Calculated properties

[DFT (PBEsol)] Pb3Te2Br2 (space group C2/m): elastic Debye temperature = 112.9 K
[DFT (PBEsol)] KSbTe2 (space group R3m): elastic Debye temperature = 177.6 K
[DFT (PBEsol)] Al3Sb2Se (space group Immm, orthorhombic), same cell size and shape as Sc3Sb2Se: elastic Debye temperature = 314.1 K
[r2SCAN meta-GGA] Ba4SrPbN2Bi2 (space group Cmmm, orthorhombic): elastic Debye temperature = 204.8 K
[r2SCAN meta-GGA] Sc6ZrSnO2 (space group Cm, monoclinic): elastic Debye temperature = 374.4 K
[PET-OMAD-S (machine-learned potential)] ordered In0.5Al0.5As0.5Sb0.5 (space group Pmc21, orthorhombic): elastic Debye temperature = 247.2 K
[DFT (PBEsol)] alpha-tantalum hemicarbide: elastic Debye temperature = 434.6 K
[SevenNet-0 (machine-learned potential)] InGa2NAsP (space group Pm, monoclinic): elastic Debye temperature = 284.8 K
[DFT (PBEsol)] YCuAlGa (space group Cmc21, orthorhombic): elastic Debye temperature = 390.5 K
[DFT (PBEsol)] CrIr3 (space group Pm-3m, cubic): elastic Debye temperature = 485.1 K
[PET-MAD-S 1.6 (machine-learned potential)] In5AlSb6 (space group C222, orthorhombic): elastic Debye temperature = 202.7 K
[DFT (PBEsol)] RuSn2 (space group P4/mmm, tetragonal): elastic Debye temperature = 284.8 K
[r2SCAN meta-GGA] Mg2SnTe4 (space group I-42m): elastic Debye temperature = 155.3 K
[MACE-MPA-0 (machine-learned potential)] PuSb (space group P63/mmc): elastic Debye temperature = 156.5 K
[r2SCAN meta-GGA] NbIr (space group P4/mmm, tetragonal): elastic Debye temperature = 359.2 K
[MACE-MPA-0+D3(BJ) (machine-learned potential)] CaSnCd2O4 (space group Aem2, orthorhombic): elastic Debye temperature = 302.5 K
[DFT (PBEsol)] AgCrRh2 (space group P4/mmm, tetragonal): elastic Debye temperature = 388.3 K
[PET-OMat-S (machine-learned potential)] InAl3SbAs3 (space group P1): elastic Debye temperature = 304.2 K
[HSE06 hybrid DFT] NbCu2 (space group P6/mmm): elastic Debye temperature = 438.8 K
[DFT-LDA] PuAl3 (space group Pm-3m, cubic) (remark: not the ground state): elastic Debye temperature = 375.5 K
[HSE06 hybrid DFT] YNi2TaO6 (space group R3, rhombohedral), same cell size and shape as ScNi2TaO6: elastic Debye temperature = 477.8 K
[HSE06 hybrid DFT] VPtGe (space group P21/m, monoclinic): elastic Debye temperature = 358.3 K
[r2SCAN meta-GGA] SrAl2S4 (space group I422): elastic Debye temperature = 353.0 K
[DFT (PBEsol)] full-Heusler Co2FeGe: elastic Debye temperature = 417.3 K